{"compound": "Be5Hf", "space_group": "P6/mmm", "method": "LDA (VWN)", "N(E) within ~0.2 eV of EF [states/eV per atom]": 0.235}
{"compound": "TiMoS4", "system": "two-dimensional crystal", "method": "DFT-PBEsol", "cell length a [Å]": 3.186, "lattice parameter b [Å]": 5.614, "mean nearest-neighbor separation [Å]": 2.393, "vertical height h between the lowest and highest atoms [Å]": 3.070}